First-principles data

Q: What does TASK give for defect complex V_O + 2 H near the heterointerface of an amorphous HfO2 film on amorphous In2O3 (a-HfO2 side of interface 1, d = 5.4 Å) (remark: one site in one model; one charge is only metastable; the same calculation in HSE06 missed its lab check)?
A: The transition level above valence band of amorphous In2O3 (+2/+1) is 4.01 eV and the transition level above valence band of amorphous In2O3 (+2/0) is 2.43 eV.